Simulation summary

formula; space group; system; functional; remark; result
4H-CSi; P63mc, no. 186; carbon–silicon divacancy (v_C–v_Si), quasi-cubic (k) C and Si sites, total magnetic moment 1 μ_B for q = -1 and 0 μ_B for q = -2, metastable configuration for q = -2; DD-r²SCAN; -; "trap level Et − Ev (−/2−) 2.54 eV; trap depth Ec − Et (−/2−) 0.97 eV"
ferroelectric LiTaO3; R3c; interstitial Ar; r2SCAN; the guest may have taken a host atom's site; "Q_Bader(Ar), q = +4 0.00 e; Q_Bader(Ar), q = +3 -0.02 e; Q_Bader(Ar), q = +2 -0.02 e; Q_Bader(Ar), q = 0 -0.05 e"